Calculated properties

gaseous PF2Cl, name: chlorodifluorophosphine; binary-encounter-Bethe (BEB) theory on G0W0 levels//ωB97X-D3(BJ) (remark: not checked against measurements); electron impact energy at maximum σ_ion: 88 eV
second transition state in the aqueous oxidation of the Si-Si bond of SiH2-Si on an edge of a ten-atom cage cut from silicon and capped with H, as on a (100) face (a cluster model of silicon) by peracetic acid with HF, 3 further explicit waters, etchant at 1 mol/L, its parts already together, multistep oxidation; at this point: Si-O forms, Si-Si breaks and O-O breaks; ωB97M-V/SMD//B3LYP-D4; Wiberg bond index (WBI) for the Si-Si bond to the departing group: 0.77; IAO partial charge of the central Si: 0.59 e; intrinsic atomic orbital (IAO) charge of the departing silicon: 0.01 e
C in No. 227, H–S complex (H_i–S_C), charge 0, spin 1/2, about Cs symmetry, nucleus: C with 4 C at 1.54 to 1.57 Å, 2.8 Å from the atom with the most spin; DFT-HSE06; ¹³C isotropic hyperfine parameter a_iso: 18.4 MHz; dipolar part of the ¹³C hyperfine interaction, (A∥ − A_iso)/2: 0.59 MHz; Voronoi atomic spin population ρ: 0.011 electrons; l = 0 projected spin population in the atom's PAW sphere: 0.002 electrons; site-projected net spin of p character (PAW sphere): -0.002 electrons
gas-phase ion-pair formation e⁻ + Se(SMe)2 → Se(SMe)⁻ + SMe⁺ (rearranged) + e⁻; r2SCAN-D4//ωB97X-D3(BJ) (remark: not checked against measurements); thermochemical threshold at 0 K: 8.32 eV
Si dangling bond (backed by three C) with added NH2 near the interface of SiO2 on the polar faces of 4H-SiC (model 3), 0.7 Å into the 4H-SiC from its (0001) silicon-face interface with SiO2 (interface 1); DFT-r2SCAN (remark: one site in one model; its depth differs with its charge; this method missed its lab check); d(N-H), q = 0: 1.011 Å; harmonic ν(N-H) at charge state 0: 3568 cm^-1; anharmonic N-H stretch wavenumber, charge state 0: 3426 cm^-1; harmonic ν(N-D) at q = 0: 2607 cm^-1; anharmonic N-D stretching frequency, charge state 0: 2531 cm^-1
the reactant complex of the gas-phase ligand exchange Ti(N(CH3)2)4 + Al(CH3)2Cl → Ti(N(CH3)2)3Cl + Al(N(CH3)2)(CH3)2, singlet; r2SCAN-D4//ωB97X-D3(BJ) (remark: not checked against measurements); enthalpy change from the free reactants at 298 K: -125.1 kJ mol⁻¹
SiGe (space group F-43m) doped with V to 1.5×10²¹ cm⁻³ (6.25% substitution of Ge), periodically doped ordered alloy, neutral impurities, r2SCAN cell parameters from before doping; DFT-r2SCAN (remark: not checked against measurements); average linear lattice strain if the cell were allowed to relax: 0.251 %; (Δa/a)/N_dopant: 1.71 Å3; calculated ΔE_g from dopant-induced strain only: 0.012 eV
Ti2AlC in No. 194, Ge replacing C (Ge_C); PBEsol on r2SCAN geometries (remark: not checked against measurements); heat of solution of germanium (references: bulk Ge, diamond-phase carbon): 3.85 eV
HfZrO4 in Pc, Rh on Hf's site, polar orthorhombic phase, Hf and Zr in alternate (001) planes, charge +1, spin 1, about C1 symmetry, nucleus: Rh with 6 O at 1.80 to 2.07 Å, part of the defect and with the most spin; PBEsol on HSE06 geometries (remark: transition-metal guests' couplings missed their lab check; the orbital term is left out, and may be large); isotropic ¹⁰³Rh hyperfine coupling a: 22.6 MHz; anisotropic ¹⁰³Rh hyperfine constant b (A∥ = a + 2b): -9.48 MHz
the reaction Ni(CH2CHCH2)(Cp)* → Ni(cyclo[CCHCHCHCH])(CH2CHCH2)* + H* on Ni/Si-terminated NiSi(111) precovered with 5.2 Cl per nm², 1.16 nm² cell; optB88-vdW//rev-vdW-DF2 (remark: the same calculation in rev-vdW-DF2 missed its lab check on clean surfaces' barriers; the layer rearranges into a higher form than its reference, and a lower one may exist; the search may have missed a lower arrangement of the layer; it binds differently on the clean surface); change in transition-state energy from the clean surface, with both energies relative to the gas: 1.17 eV
In0.5Ga0.5P(001)(2×2)-H, band of the P-P stretch of PH2 bonded to P (one mode per cell) at the reacting site after the step PH3(g) + H* → PH2* + H2(g) (at a surface P atom; with one H on each dimer), computational cell 1.3 nm² in area; DFT-PBEsol (remark: the product may have lower forms); harmonic frequency: 459 cm^-1
α-quartz SiO2, Li–B complex (Li_i–B_Si), most stable geometry for each charge state; DFT-r2SCAN (remark: not checked against measurements); lowest principal value of the force dipole tensor at defect charge q = 0 (positive when it dilates the crystal): -4.5 eV; second-largest principal component of the elastic dipole tensor for charge state 0 (positive if the defect expands the lattice): -2.1 eV; elastic dipole tensor, max. principal value (q = 0, > 0 for expansion): -0.1 eV